Cu5Se4O12Cl2 (P2_1/c, #14) by r2SCAN+U with the gap of HSE06, with independent particles => Im(ñ) of the film at 248 nm 0.42, real part of the film's complex refractive index at 248 nm 1.93
Pt4Y3Ge6 (P2_1/m, #11) by r2SCAN => mass per unit volume 9.96 g cm⁻³, energy above the convex hull of competing phases 0 meV/atom, cohesive energy 5.43 eV/atom, density of states at the Fermi level 0.34 per eV per atom